Simulation summary

compound & symmetry & case & method & remark & result \\
\hline
bare (100) surface of MgO & - & etch step SF4(g) → F (on 1 Mg) + SF3 (on 2 Mg and 1 O) (SF4 breaking its S-F bond), simulation cell of 1.41 nm² & rev-vdW-DF2//r2SCAN+rVV10 & not checked against measurements; a barrierless path may exist; the path starts from an adduct; the saddle covers only a later part of the step & activation barrier (from the adsorbed state) 0.66 eV; transition-state energy (relative to the separated reactants) -0.63 eV \\
zinc-blende Ge0.5Si0.5 & No. 216 & F interstitial, ordered structure, -1 charge state, electron-phonon scattering neglected & r2SCAN + T-matrix and Boltzmann transport & this method missed its lab check on dopants that give free carriers; the real, disordered material conducts heat much less well & threshold defect concentration (lowering the lattice thermal conductivity at 300 K by 10%) 1.9e+19 cm⁻³; threshold defect concentration (lowering the lattice thermal conductivity at 300 K by 50%) 2.7e+20 cm⁻³ \\
single Ta atom on S-deficient freestanding monolayer 1H-WS2, one S atom removed from the top surface & - & TS for passing through the sheet & r2SCAN+rVV10 & - & deformation energy of the sheet 8.25 eV \\
reaction RuO4* → RuO3* + O* on Al-terminated RuAl(100) precovered with 16.7 O per nm² & - & in-plane cell area 1.07 nm² & RPBE//rev-vdW-DF2 & the layer has a lower arrangement that the search missed; the surface itself rearranges; the layer rearranges into a lower form than its reference; a reactant or product has no intact minimum & energy of the transition state relative to the gas-phase reactant -2.00 eV \\
Hf adatom on a free-standing InSe monolayer containing a single top-layer Se vacancy & - & TS for passing through the sheet & r2SCAN+rVV10 & the spin state depends on the k-mesh; the highest hop lies on one face, not in the crossing & Hirshfeld moment of Hf 0.20 μB; net spin moment 0 μB \\
bare Pt(111) & - & inhibitor layer of acetylacetone (enol) (bound by Hacac → C5H7O2* + ½ H2), 1.67 nm² cell & RPBE//r2SCAN+rVV10 & r2SCAN+rVV10 missed its lab check on layers' densities and losses; the first product reacted further & reaction energy per added molecule (from 0 to 0.6 per nm²) 0.50 eV; reaction energy per added molecule (from 0.6 to 1.2 per nm²) 0.60 eV; reaction energy per added molecule (from 1.2 to 1.8 per nm²) 0.73 eV; reaction energy per added molecule (from 1.8 to 2.4 per nm²) 1.33 eV; reaction energy per added molecule (from 2.4 to 3 per nm²) 1.59 eV \\
the Si adatom on Si-terminated C40 NbSi2(10-10) & - & top atoms shifted to the lowest form found in the cut's own cell & r2SCAN & this method missed its lab check on pure metals' adatoms & migration barrier (along [010]) 0.97 eV; activation energy of diffusion, formation plus migration (along [010], stoichiometric crystal at 300 °C) 1.16 eV; migration barrier (across [010]) 0.99 eV; activation energy of diffusion, formation plus migration (across [010], stoichiometric crystal at 300 °C) 1.18 eV \\
cubic BAs & No. 216 & Sb-on-B substitution, q = +1, S = 1/2, n_def = 1 × 10²⁰ cm⁻³, no scattering by free electrons or holes & r2SCAN + T-matrix and Boltzmann transport & this method missed its lab check on dopants that give free carriers; leaves out scattering by the defect's spin or reorientation & reduction of the lattice thermal conductivity at 300 K 92 %; added thermal resistivity at 300 K 8.4 m K/kW \\
N at the Σ5 (001) twist GB in fcc Cu & - & one segregated atom for every 0.64 nm² of boundary & PBEsol & only its sign in r2SCAN was checked against measurements & Rice-Wang change in the work of separation per solute atom (negative if embrittling) (solute at its most stable site on either fracture surface) -1.00 eV \\
gas-phase dissociative electron attachment e⁻ + Hf(iPr)(OMe)3 → Hf(iPr)(OMe)2 + OCH3⁻ & - & - & PBE0-D3(BJ)//ωB97X-D3(BJ) & not checked against measurements & thermochemical threshold energy at 0 K 3.80 eV \\
the reaction Al(iPr-amd)(C2H5)2* → Al(C2H5)2* + iPr-amd* on Al-terminated θ-CuAl2(001) & - & iPr-amd: N,N'-diisopropylacetamidinate & r2SCAN+rVV10//rev-vdW-DF2 & this method puts whole depositions too far uphill & reaction energy (each species adsorbed separately) -0.25 eV \\
gas-phase reaction SnI4 + H2O → SnI3(OH) + HI & - & - & r2SCAN-D4//PBE0-D3(BJ) & not checked against measurements; the saddle lies below the separated products; the barrier from the reactants' complex may be much higher & activation enthalpy at 298 K (one step, from separated reactants) 73.5 kJ/mol \\
NH3 on CH2CHCH2-precovered Mo(110) (1.8 CH2CHCH2/nm²) & - & in-plane cell area 1.12 nm² & r2SCAN+rVV10//rev-vdW-DF2 & the same calculation in rev-vdW-DF2 missed its lab check on clean surfaces & adsorption energy (negative if bound) -1.06 eV; change in adsorption energy from the clean surface (positive if weaker) 0.15 eV \\
an interstitial O2 molecule in amorphous In-Zn oxide (In:Zn = 1:1) & - & at a site beside a void where it rests at charge 0 as a triplet O2 molecule, with O bonded to no metal, and O bonded to no metal & HISS & a learned potential made the glass; not checked against measurements, and a related check on crystals missed; one site in one model & effective correlation energy U 2.47 eV \\
TiAl3 & I4/mmm & Hf on Al's site, the lowest of the inequivalent sites & r2SCAN & - & Bader charge of Hf 0.42 e; magnetic moment of Hf 0.0 μB; relaxation volume 7.8 Å³; shortest Hf-Ti distance 2.81 Å; shortest Hf-Al distance 2.89 Å \\
orthorhombic ScRuSi & - & - & r2SCAN & not checked against measurements & share of the Fermi surface area (open sheets) 100 % \\
Co1 Si2 & No. 225 & off-center W on the Co site & r2SCAN & - & relaxation volume (192-site supercell) 10.3 Å³; distance from the defect atom to the nearest Si atom 2.41 Å; displacement of the W defect atom from the center of its site 0.71 Å; Bader charge of the W defect atom -0.15 e \\
Al & Fm-3m & cleavage through a sheet of interstitial H in the (111) plane, 29.04 H per nm² or 2 per primitive cell of the plane, neutral cell, cut between atomic planes 2.30 Å apart & r2SCAN & not checked against measurements; the guests by themselves already part the crystal & change in the rigid work of separation per H atom (from the pure crystal's) -0.05 eV; peak traction (in rigid separation) 11.1 GPa; relative change in the peak traction (from the pure crystal's) -18.2 % \\
reaction Me-amd* + HI* → HMe-amd* + I* on Ni(111) & - & HMe-amd: N,N'-dimethylacetamidine, Me-amd: N,N'-dimethylacetamidinate & RPBE//rev-vdW-DF2 & - & activation barrier from the separately adsorbed reactants 0.14 eV \\
α-Al2O3(0001) surface without adsorbates & - & band of the C-H stretch of CH3 bonded to N (the highest in wavenumber of 3 such; one mode per cell) at the reacting site after the step SiMe3(NMe2) → SiMe3* + NMe2*, in-plane cell area of 1.4 nm² & PBEsol & not checked against measurements; the product may have lower forms; rough, from few k-points & infrared intensity (per cell, summed over both in-plane directions) 13 km/mol \\
isolated neutral Ga–Cd diatomic system & - & lowest electronic state found, interaction energy divided by the bare nuclear Coulomb repulsion & scalar-relativistic r2SCAN & not checked against measurements & screening function (2.2 Å apart) 4.25e-05; screening function (2.4 Å apart) -2.03e-05; screening function (2.6 Å apart) -4.78e-05 \\
aqueous reaction H2O + [Si(OH)3(OIn(OH)3)]⁻ → Si(OH)4 + [In(OH)4]⁻ & - & pure water as a continuum only, non-dissociated solutes at 1 mol/L & PBE0-D3(BJ)/SMD//B3LYP-D4 & checked against only a few measurements & Gibbs energy of reaction at 25 °C 22.9 kJ/mol \\
aqueous cleavage of the Si-O bond of Si(CH3)3-OSi(OH)3 (a cluster model of a silylated oxide or low-k film) by HF with acetic acid & - & reactants plus 3 explicit H2O, preformed etchant complex conc. 1 M, associative mechanism & ωB97M-V/SMD//B3LYP-D4 & this method missed its lab check & Gibbs energy of the reactant complex relative to the separated reactants (25 °C) 12.6 kJ/mol; Gibbs energy of the first transition state relative to the separated reactants (Si-F forms and 2 H transfers, 25 °C) 88.6 kJ/mol; Gibbs energy of the intermediate relative to the separated reactants (adduct, 25 °C) 88.2 kJ/mol; Gibbs energy of the second transition state relative to the separated reactants (Si-O breaks and 3 H transfers, 25 °C) 92.0 kJ/mol; Gibbs energy of the product complex relative to the separated reactants (25 °C) 7.3 kJ/mol \\
an O vacancy near the interface of monoclinic HfO2(001) on amorphous SiO2 & - & 0.8 Å into the monoclinic HfO2 from interface 2, total charge +1, reaction: H in the O vacancy → the vacancy + H on a nearby anion & HSE06 & one path at one site in one model; not checked against measurements & forward barrier 2.37 eV; reverse barrier 0.39 eV; reaction energy (final less initial state) 1.97 eV \\
the reaction Ir(C2H4)2(Cp)* → Ir(cyclo[CCHCHCHCH])(C2H4)2* + H* on Ir(111) & - & - & optB88-vdW//rev-vdW-DF2 & this method puts whole depositions too far uphill & reaction energy (each species adsorbed separately) -2.52 eV \\
amorphous SiOCN with 11% H (modelled as Si40O40N18C10H14) & - & reaction Si-O + HF → Si-F + H-O of one molecule with one Si-O bond, at one 1.66 Å bond picked as typical, with the attacked Si bonded to 2 O, 1 N and 1 C, and the leaving O to 2 Si at an angle of 120° to the bond, at the transition state & r2SCAN+rVV10 & the glass is a bond-switching model; the attacked bond doesn't fully break & imaginary wavenumber with the rest of the glass held still 575 cm-1; distance from the attacked Si to the leaving O 1.78 Å; distance from the attacked Si to the molecule's F 2.00 Å; distance from the molecule's F to the transferred H 1.18 Å; distance from the leaving O to the transferred H 1.19 Å \\
regular Si-Si bond with added 2 F near the interface of SiO2 on Si(001) (model 2) & - & at a depth of 1.9 Å in the Si from interface 1 & TASK & one site in one model; shallow levels aren't counted & stable charge across the gap of Si 0.00 e \\
single Nb atom on freestanding monolayer 1H-TaS2 with a V_Ta defect & - & - & rev-vdW-DF2 & not checked against measurements; the atom falls into the opening, which then holds it; a hop in from further out wasn't calculated; leaving the opening costs more & barrier to pass through the sheet from where it lands 0.00 eV \\
the reaction CCHCHCHC* + O* → CCHCCHC* + OH* on Ru(0001) & - & - & rev-vdW-DF2 & this method missed its lab check; the barrier may be too low, as DFT didn't follow the whole path & activation barrier from the separately adsorbed reactants 2.49 eV \\
one absorbed water molecule (undissociated or split into a hydroxyl pair) in an amorphous oxide with cation ratio In:Ga:Zn = 1:2:1 & - & at a site beside a void where it rests at charge 0 as two hydroxyls, with O bonded to Zn at 2.02 Å, Ga at 2.05 Å, Ga at 2.05 Å, and O bonded to Zn at 2.03 Å, In at 2.12 Å, Fermi level at the conduction band minimum, against water vapour & DD-PBE0 & a learned potential made the glass; not checked against measurements, and a related check on crystals missed; without dispersion; one site in one model & formation energy (charge 0) -1.02 eV \\
aqueous-phase Si–C scission by OH⁻ in the Si(OH)3-CH2Si(OH)3 cluster model of SiC or SiCO & - & microsolvated by 3 extra waters, 1 mol/L etchant, associative route & PBE0-D3(BJ)/SMD//B3LYP-D4 & this method missed its lab check & Gibbs energy barrier at 25 °C (largest rise from the reactants or any minimum reached first) 107.1 kJ/mol; log10 of the Eyring rate per bond in s⁻¹ (25 °C, 1 mol/L of etchant) -6.0 \\
polar Pca2₁ phase of ZrO2 with 12.5 cat.% Er and compensating vacancies on 3.12% of O sites & - & σ = 0, Zr28Er4O62 SQS (one configuration), homogeneous P reversal through P4_2/nmc & r2SCAN+rVV10 & not checked against measurements; a more distorted form of the stress-free polar phase is lower; the reversed state isn't stable & barrier to reach the tetragonal phase 6.0 meV per formula unit \\